Calculated properties

We ran harmonic transition-state theory on rev-vdW-DF2 on Al(CH3CH(CH2)CH3)2Cl(ad) → Al(CH3CH(CH2)CH3)2(ad) + Cl(ad) on NiAl(100) (Al-terminated) (remark: this method missed its lab check on barriers) and found that its log10 of the forward rate constant in s⁻¹ (200 °C) is 10.5, its log10 of the forward rate constant in s⁻¹ (300 °C) is 11.0, its log10 of the forward rate constant in s⁻¹ (400 °C) is 11.3, its log10 of the backward rate constant in s⁻¹ (300 °C, per site at unit coverages) is 9.1 and its log10 of the reaction probability per collision from the gas (300 °C) is 0.0.

We ran PBEsol ΔSCF on HSE06 geometries on a Ga atom (bonded to 1 H at 1.68 Å and 3 N at 1.91 to 1.93 Å; bonded to the added H; 0.9 Å into the GaN from the interface at the Ga face (0001) of GaN) at an N vacancy with added H (charge 0; 0.9 Å into the GaN from the interface at the Ga face (0001) of GaN) in a stack of Al0.25Ga0.75N grown pseudomorphically on GaN(0001) (remark: atoms' shifts narrowly missed their lab check; one small model of the interface; the alloy is an ordered stand-in) and found that its core-level Ga 2p binding-energy shift (relative to the mean line inside the GaN without the defect) is 0.33 eV, its initial-state part of the Ga 2p shift (relative to the mean line inside the GaN without the defect) is 0.55 eV and its final-state (screening) part of the Ga 2p shift (relative to the mean line inside the GaN without the defect) is -0.22 eV.

We ran HSE06 hybrid DFT on the hafnium-zinc pair (Hf_{Al}–Zn_{Al}) in aluminum nitride (AlN) (charge -1, spin 1/2, about Cs symmetry, nucleus: Al with 4 N at 1.87 to 1.90 Å, 5.28 Å from the atom with the most spin) (remark: rough, as it's sensitive to the k-mesh; the isotropic part lacks core polarization) and found that its principal ²⁷Al hyperfine value (smallest in size) is 18.9 MHz, its principal ²⁷Al hyperfine value (middle in size) is 19.3 MHz and its principal ²⁷Al hyperfine value (largest in size) is 21.8 MHz.

When a Zn atom (bonded to 4 O at 1.89 to 2.03 Å) (the lower in coupling of 2 such) in amorphous ternary oxide containing indium and zinc in a mole ratio of 1 to 2 (defect-free, quenched sample 7) is calculated with LAK on r²SCAN geometries (remark: such values missed their lab check; a learned potential made the glass), the quadrupole coupling C_Q of ⁶⁷Zn is -17.7 MHz.

When an O vacancy with added F near the interface of orthorhombic Hf0.5Zr0.5O2(100) on amorphous SiO2 (1.8 Å into the orthorhombic Hf0.5Zr0.5O2 from interface 1) is calculated with HSE06 hybrid DFT (remark: one site in one model; this method missed its lab check), the isotropic Zr-91 hyperfine coupling of the atom with the most spin (charge state 0) is 60.8 MHz.

We ran r2SCAN meta-GGA on an O atom (bonded to 1 In and 3 Zn; 3.37 Å from the defect) at an O vacancy holding one H (charge +1; as H on metal; the missing O was bonded to 1 In and 3 Zn; nearest metals Zn at 1.8 Å, In at 2.1 Å, Zn at 2.5 Å, Zn at 2.6 Å and Zn at 2.9 Å) in amorphous ternary oxide containing indium and zinc in a mole ratio of 1 to 3 (remark: not checked against measurements; a learned potential made the glass; without the cell's charged background, about 0.2 eV higher per unit of positive charge; with the core hole its sign may differ) and found that its initial-state O 1s binding-energy shift (relative to its element's mean in the defect-free film) is 0.36 eV and its initial-state O 1s binding-energy shift (relative to the same atom without the defect) is 0.06 eV.

When the gas-phase reaction MoOCl4 + Si(OH)3(Si(OH)3) → MoO(Si(OH)3)Cl3 + SiCl(OH)3 (second reactant: a molecular model of an oxygen vacancy, which is an Si-Si bond; surface modeled: silica) is calculated with PW6B95-D3(BJ) on a saddle from the learned potential OrbMol-v2 (remark: not checked against measurements; DFT didn't confirm this saddle), the transition-state electronic energy relative to the separated reactants (singlet path) is 85.9 kJ/mol.

When Ag on Al's site in alpha-Al2O3 (R-3c) (net spin 0 μB at charge +2 and 1 μB at charge +1) is calculated with DD-r²SCAN (remark: a lower electronic state was found; such values missed their lab check), the vertical emission energy if radiative (electron capture at charge +2) is 7.46 eV, the vertical photoionization energy (electron release from charge +1) is 9.76 eV, the vertical emission energy if radiative (hole capture at charge +1) is 0.39 eV and the vertical photoionization energy (hole release from charge +2) is 2.69 eV.

We ran r²SCAN+rVV10 on WF6 adsorbed on Pt(111), with a quarter layer of O in fcc hollows (2×2) (coverage 0.94 per nm², intact) and found that its net Bader charge on the adsorbate is -0.06 e and its work function change on adsorption is -0.07 eV.

We ran r²SCAN+rVV10 on the reaction H* + H* → H2(g) (recombinative desorption) at two bonded surface atoms (Ga-H and N-H) on otherwise adsorbate-free GaN(10-10) slab with an applied in-plane strain of −1.5% (1.28 nm² cell) and found that its zero-point correction to the activation barrier is -0.16 eV and its zero-point correction to the reaction energy (to the separated products) is -0.24 eV.

We ran RPBE-D3(0) on r²SCAN+rVV10 geometries on free-standing graphene with a trivacancy (in a periodic sheet of 69 atoms) and found that its net spin moment is 1 μB.

When a C atom (bonded to 3 H and N; one of 8 alike) of intact adsorbed Zr(NMe2)4 on bare MgO(100) (coverage 0.71 per nm²) is calculated with PBEsol ΔSCF on r²SCAN+rVV10 geometries (remark: not checked against measurements), the core-level C 1s binding-energy shift (relative to C bonded to 3 H and N in gaseous Zr(NMe2)4, a mean over 8 such atoms) is -0.86 eV.